DFT-r2SCAN run on interstitial Zn near the amorphous-SiO2-on-amorphous-InGaZnO4 interface (model 2), host a-SiO2, depth from interface 1: 0.7 Å, bonded neighbors: 4 O at q = +2, 4 O at q = 0 (remark: one site in one model; one charge is only metastable; includes a wider rearrangement of the stack; the same calculation in HSE06 missed its lab check) finished: +2/+1 trap level above the valence band edge of amorphous InGaZnO4 = 2.51 eV, +2/0 trap level above the valence band edge of amorphous InGaZnO4 = 1.85 eV
DFT-HSE06 run on substitutional Al on an Ga site near the amorphous Al2O3/amorphous InGaZnO4 interface, 0.3 Å from interface 2 in a-InGaZnO4, coordinated by 5 O (remark: one site in one model; a metastable level; the glass itself may hold the carrier; involves a charge at which the stack's own anions bond to each other; not converged with the cell's size; this method missed its lab check) finished: +2/+1 trap level above the valence band edge of amorphous InGaZnO4 = 1.63 eV, (+2/+1) charge transition level below the CBM of amorphous InGaZnO4 = 1.00 eV, +2/+1 trap level above the valence band edge of amorphous Al2O3 = 1.50 eV, (+2/+1) charge transition level below the CBM of amorphous Al2O3 = 3.94 eV